Q: What does r²SCAN give for Ag3CuNi2Sn2 (Amm2)?
A: The electronic density of states near the Fermi level (within about 0.4 eV) is 0.460 states/eV per atom.